First-principles data

* GeBiSbTe₄ (space group R3m, No. 160), nanosheet, layer count 2: DFT (LDA) (remark: doubtful) electron affinity (EA) 5.36 eV
* SnSi₂Ge₃(112̄0) (space group P3m1, No. 156), 8.1 Å layer with hydrogen surface passivation: rev-vdW-DF2 electron affinity (EA) 3.54 eV
* H₂CdO₂, nanosheet: TPSS electron affinity (EA) 1.90 eV
* Ga₂NP(112̄0) (space group P3m1, No. 156), film 7.0 angstroms in thickness: DFT (r2SCAN) electron affinity (EA) 4.12 eV
* 9R-zinc monosulfide(112̄0), film 3.7 angstroms in thickness: DFT (LDA) electron affinity (EA) 3.37 eV [measured: ZnS (phase not stated): electron affinity 3.9 eV (300 K)]
* TiSnS₄(1 1 0) (space group Imma, No. 74), film 10.2 angstroms in thickness: hybrid DFT (HSE06) electron affinity (EA) 5.17 eV
* TlSe-type thallium indium sulfide(1 0 0), film 15.5 angstroms in thickness: r2SCAN+rVV10 electron affinity (EA) 4.70 eV
* CsKPtCl₃Br₃(112̄0) (space group R3m, No. 160), film 15.0 angstroms in thickness: HSEsol electron affinity (EA) 4.76 eV
* AlGaSe2, sheet: LAK (remark: doubtful) electron affinity (EA) 3.32 eV
* 1T-stannic selenide, nanosheet, layer count 2: DFT (r2SCAN) electron affinity (EA) 5.32 eV [measured: SnSe2 (P-3m1): electron affinity 5.18 eV (n-type)]
* GeSiO4 (space group Pmn21), (100) surface, 4.2 Å film: DFT-PBEsol electron affinity (EA) 6.80 eV
* Zn₄SSe₂Te(112̄0) (space group P3m1, No. 156), film 6.0 angstroms in thickness: DFT-PBEsol electron affinity (EA) 3.52 eV
* Te₅Se(1 0 0) (space group P2, No. 3), film 17.4 angstroms in thickness: DFT-PBE electron affinity (EA) 4.59 eV
* LaLuN₂(1 1 0) (space group P4/mmm, No. 123), film 12.4 angstroms in thickness: DFT (LDA) (remark: doubtful: the k-points may have missed a band edge, or a crossing of bands) electron affinity (EA) 2.79 eV
* MoSeTe (space group R3m), sheet, 2 layers: HSE06@PBE (remark: doubtful) electron affinity (EA) 3.10 eV
* pseudobrookite magnesium dititanate(0 0 1), film 10.1 angstroms in thickness: TPSS electron affinity (EA) 3.80 eV
* hafnium(IV) silicate(1 0 0) (space group Pmn2₁, No. 31), film 6.0 angstroms in thickness: revPBE electron affinity (EA) 2.84 eV
* aluminium nitride(112̄0), film 7.8 angstroms in thickness: DFT-PBEsol electron affinity (EA) 3.01 eV [measured: AlN (wurtzite, P63mc): electron affinity 1.9 eV (298 K)]
* boron monoarsenide, nanosheet: DFT-PBEsol electron affinity (EA) 4.22 eV
* diindium trioxide(1 0 0) (space group C2/m, No. 12), film 17.4 angstroms in thickness: r2SCAN+D3(BJ) electron affinity (EA) 5.25 eV [measured: In2O3 (Ia-3): electron affinity 4.45 eV]
* Hf3Se5Te (space group R3), sheet, 1 layer: DFT (LDA) electron affinity (EA) 5.15 eV
* 2H-SiC (space group P63mc), (10-10) surface, 8.0 Å film, hydrogen-capped: DFT-PBEsol electron affinity (EA) 2.16 eV
* SnGe₂(0 0 1) (space group C2/m, No. 12), 5.4 Å layer with hydrogen surface passivation: DFT-PBEsol electron affinity (EA) 3.77 eV
* MgZnO2 (space group P3m1), (11-20) surface, 9.9 Å film: HSE06@PBE electron affinity (EA) 3.47 eV
* GeBi₂Te₄ (space group R3m, No. 160), nanosheet, number of layers: 1: DFT (r2SCAN) (remark: doubtful) electron affinity (EA) 4.76 eV
* SiGe(1 0 0) (space group I4̄m2, No. 119), 5.9 Å layer with hydrogen surface passivation: DFT-PBEsol electron affinity (EA) 3.35 eV
* In₂SeS (space group Cm, No. 8), nanosheet, number of layers: 1: PBE+D3(BJ) electron affinity (EA) 4.43 eV
* InGaS₂, nanosheet: MS2 electron affinity (EA) 4.18 eV
* MgGeN2 (space group P3m1), (11-20) surface, 6.4 Å film: vdW-DF-C09 electron affinity (EA) 3.83 eV
* wurtzite MgTe (space group P63mc), (10-10) surface, 16.0 Å film: PBE+D3(BJ) electron affinity (EA) 3.42 eV
* beta-manganese(II) pyrovanadate(0 1 0) (space group C2/m, No. 12), film 8.5 angstroms in thickness: DFT (LDA) electron affinity (EA) 4.99 eV [measured: Mn2V2O7 (phase not stated): electron affinity 3.9 eV (intrinsically n-doped film, UPS and optical gap)]
* zinc germanium dinitride(0 1 0) (space group P2₁/c, No. 14), film 12.7 angstroms in thickness: DFT (r2SCAN) electron affinity (EA) 4.24 eV